Computed values

Compound	Symmetry	Case	Functional	Result	experiment
C₆H₁₆Al₂Cl₄N₂	P1̄, triclinic	-	sX-LDA	calculated minimum direct band gap 6.610 eV	-
Mo₃Se₅Te	Cm, monoclinic	-	HSE06+D3(BJ)	calculated minimum direct band gap 1.848 eV	-
ScSb₂O₄Cl	P4/mmm, tetragonal	-	DFT-HSE06	calculated minimum direct band gap 2.459 eV; hole effective mass (harmonic mean over directions) 0.689 m_e	-
Li₅HCl₄	I4/mmm, tetragonal	-1% uniaxial strain along [110]	mTASK	calculated minimum direct band gap 8.761 eV	-
SbInSeTe2	R3m	-	DFT-HSE06	calculated minimum direct band gap 0.579 eV	-
C₈H₄Cl₂N₂	C2/c, monoclinic	at 2 GPa	HSE06+D3(BJ)	calculated minimum direct band gap 3.392 eV	-
Ruddlesden–Popper Ba₃Hf₂S₇	I4/mmm, tetragonal	-	DFT-HSE06	calculated minimum direct band gap 1.807 eV; hole effective mass (harmonic mean over directions) 0.767 m_e	-
BiO₂	C2/c, monoclinic	+1% biaxial strain in the (001) plane	evGW0@r²SCAN	calculated minimum direct band gap 2.465 eV	unstrained BiO2 (monoclinic, C2/c): optical gap = 2.0 eV (powder, UV-Vis diffuse reflectance)